DFT-PBEsol run on BaYCuSe3 (P21/m), (0 1 0)-oriented surface, 8.2 Å thick film finished: surface energy = 0.67 J m-2
PET-OMat-S (machine-learned potential) run on CdZn3S3Se (Cm), (010) surface, 3.9 Å film finished: surface energy = 0.26 J m-2